Simulation summary

| Formula | Symmetry | Functional | Result |
|---|---|---|---|
| Fe3Rh4In | P4/mmm | r²SCAN | plasma frequency 4.37 eV; rms Fermi velocity 4.07 ×10⁵ m/s; resistivity times mean free path 16.0 ×10⁻¹⁶ Ω m²; lowest plasma frequency 4.34 eV; highest plasma frequency 4.45 eV; resistivity times mean free path along best axis 15.4 ×10⁻¹⁶ Ω m² |
| TiPdAuGa | F-43m | r²SCAN | plasma frequency 4.61 eV; rms Fermi velocity 5.01 ×10⁵ m/s; resistivity times mean free path 11.9 ×10⁻¹⁶ Ω m² |
| Mg4ZrTa3N8 | R-3m | r²SCAN | plasma frequency 4.74 eV; rms Fermi velocity 6.34 ×10⁵ m/s; resistivity times mean free path 14.4 ×10⁻¹⁶ Ω m²; lowest plasma frequency 2.78 eV; highest plasma frequency 5.46 eV; resistivity times mean free path along best axis 11.0 ×10⁻¹⁶ Ω m² |
| Ti6GeSi2 | P-62m | r²SCAN | plasma frequency 2.69 eV; rms Fermi velocity 2.75 ×10⁵ m/s; resistivity times mean free path 19.9 ×10⁻¹⁶ Ω m²; lowest plasma frequency 1.64 eV; highest plasma frequency 4.04 eV; resistivity times mean free path along best axis 8.96 ×10⁻¹⁶ Ω m² |